Q: What does r2SCAN give for ZnPdF₆ (R3̄)?
A: The F₂ release energy is 3.02 eV per molecule and the weight fraction released as F₂ in the first step is 6.6 %.